Computed values

Task: estimate the HSE06 hybrid DFT result for an As atom occupying a Se lattice site in Mn$_2$Sr$_2$OSe$_2$F$_2$ (space group I4/mmm, tetragonal) (on 1 of 8 sublattice sites) (remark: doubtful).
Answer: net μ$_{spin}$ per cell 0.000 Bohr magnetons and maximum site-projected spin moment 4.430 Bohr magnetons

Q: What does DFT-LDA give for a neutral Ge-on-Ga antisite in Mn4GaGe3 (space group R3) (32-atom cell) (remark: doubtful: the pseudopotential, basis or grid may have caused an error)?
A: The net μ$_{spin}$ per cell is 31.87 Bohr magnetons and the maximum site-projected spin moment is 2.283 Bohr magnetons.